Calculated properties

compound	space group	system	theory	result
orthorhombic Sr3Ag2Sn3	Cmcm	119Sn Mössbauer spectrum	r2SCAN meta-GGA	mean isomer shift against CaSnO3 or SnO2 1.98 mm/s
orthorhombic MgScHf2N4	Imma	-	r2SCAN meta-GGA	resistivity times mean free path along worst axis 19.1 ×10⁻¹⁶ Ω m²
tetragonal YNiB4	I4/mmm	-	r2SCAN meta-GGA	reflectance (450 nm) 43 %; reflectance (550 nm) 48 %; reflectance (633 nm) 50 %; reflectance (650 nm) 51 %
tetragonal MgPdPt4As	P4/mmm	-	r2SCAN meta-GGA	states at the Fermi level 0.31 per eV per atom
monoclinic V2Ir3Pt3	Pm	-	r2SCAN meta-GGA	net spin moment (with spin-orbit coupling) 0.59 μB per formula unit
triclinic VO2F	P1	-	r2SCAN + spin-orbit coupling	valence spin splitting 0.00 meV; conduction spin splitting 1 meV
tetragonal ZrMoO4	I41/amd	-	r2SCAN+U	quadrupole coupling size (Mo) 0.904 MHz; highest NQR line (Mo) 0.271 MHz; field gradient Vzz (O) -3.31 ×10²¹ V/m²; field gradient's asymmetry (O) 0.96; quadrupole coupling size (O) 2.05 MHz; highest NQR line (O) 0.546 MHz
monoclinic AuO	C2/m	-	r2SCAN+rVV10	nearest neighbours (Au–O) 2.02 Å